DFT results

Σ3(111) grain boundary in Mo with S for its roomy atom and C for its tight atom by r2SCAN (CP2K, on a learned potential's structure, mesh ang: 28, transmission mesh ang: 130) => specific resistance 1.612 fΩ m²
B-segregated Σ5(210) boundary in Ir (interstitial position 1) by r2SCAN (our DFT code, on a learned potential's structure, cutoff ev: 550, lead ang: 30, mesh ang: 48, transmission mesh ang: 260) => specific resistance 0.501 fΩ m²
C-doped Ru (10$\bar{1}$2) GB (interstitial site 1) by r2SCAN (our DFT code, on a learned potential's structure, mesh ang: 28, transmission mesh ang: 180) => specific resistance 0.668 fΩ m²
Σ13(134) GB in Mo by LDA (SIESTA, on a learned potential's structure, single-ζ) => specific resistance 0.704 fΩ m²
O-segregated Σ5(310) boundary in Cu (interstitial position 1) by r2SCAN (CP2K, on a learned potential's structure, mesh ang: 28, transmission mesh ang: 130) => specific resistance 0.934 fΩ m²
a Σ5(210) grain boundary in Cu by r2SCAN (our DFT code, on a learned potential's structure, transmission mesh ang: 130) => specific resistance 0.138 fΩ m²
a Σ19(116) grain boundary in Mo, second form, with S in hole 3 by r2SCAN (CP2K, on a learned potential's structure, f shell: True, mesh ang: 28, transmission mesh ang: 130) => specific resistance 1.098 fΩ m²
O-doped Mo Σ17(530) grain boundary (interstitial site 1) by LDA (CP2K, on a learned potential's structure, mesh ang: 28, transmission mesh ang: 130) => specific resistance 0.953 fΩ m²
Co Σ11(113) grain boundary with C at interstitial site 1 by r2SCAN (our DFT code, mesh ang: 32, transmission mesh ang: 130) => specific resistance 0.701 fΩ m²
Σ5(310) boundary in molybdenum with Cl occupying interstice 1 and S occupying interstice 2 by LDA (CP2K, on a learned potential's structure, grid ry: 600, mesh ang: 28, transmission mesh ang: 130) => specific resistance 2.727 fΩ m²
(10$\bar{1}$2) grain boundary in Ru with vacancies at both the loose site and the tight site by LDA (CP2K, on a learned potential's structure, grid ry: 600, mesh ang: 28, transmission mesh ang: 130) => specific resistance 0.536 fΩ m²
P-decorated Σ3(112) GB in Ir (interstitial position 1) by LDA (SIESTA, on a learned potential's structure, basis: double-ζ polarised, mesh ang: 28, reach ang: 12, transmission mesh ang: 130) => specific resistance 0.598 fΩ m²
Σ17(410) boundary in copper with its loosely packed atom missing and S in place of its tightly packed atom by LDA (CP2K, on a learned potential's structure) => specific resistance 0.676 fΩ m²
a Σ11(113) grain boundary in Rh with C in hole 1 and H in hole 2 by r2SCAN (our DFT code, on a learned potential's structure, mesh ang: 28, transmission mesh ang: 130) => specific resistance 0.523 fΩ m²
Σ13(510) GB in Cu containing an interstitial C impurity in cavity 2 by LDA (SIESTA, on a learned potential's structure, single-ζ) => specific resistance 0.4 fΩ m²
a Σ13(320) grain boundary in Cu with C in hole 2 and S for its roomy atom by LDA (CP2K, on a learned potential's structure) => specific resistance 0.918 fΩ m²